crystal & space group & system & functional & remark & result \\
\hline
RuPt & P4/nmm & Zn substituting for Pt, 1 in 16 & vdW-DF3-opt2 & - & DOS within ~0.4 eV of E$_{F}$ 0.926 states/eV per atom \\
orthorhombic Cu$_{2}$Se$_{3}$Si & Cmc2$_{1}$ & - & vdW-DF-cx & doubtful: it includes the strain energy of another functional's geometry & formation enthalpy -0.17 eV atom⁻¹ \\